Calculated properties

Task: estimate the PBEsol result for Cd2SnPbAs2Sb2 [P1].
Answer: density of states within about 0.2 eV of the Fermi level 0.062 states/eV per atom

Task: estimate the r2SCAN result for Co4 Fe1 In5 [P4/mmm] (uniaxially strained by +1.6% along [110]).
Answer: density of states within about 0.2 eV of the Fermi level 0.523 states/eV per atom, spin polarisation near the Fermi level -26.59 % and largest spin moment on one atom 2.661 μB